Calculated properties

KSc2FeO6 in R-3; r²SCAN; C44: 45.38 GPa; max. atomic spin moment ms: 2.380 μ_B; Poisson's ratio (Hill): 0.278; longitudinal sound velocity vl (polycrystalline): 7.101 km/s; aggregate shear-wave velocity VS: 3.937 km/s; Debye temperature from elastic constants: 558.0 K
CaY2SbN in P4/mmm, no. 123; PET-MAD-S 1.6 (machine-learned potential); wavenumber of the lowest-lying optical phonon at the Brillouin zone centre (negative if imaginary): 109.4 cm⁻¹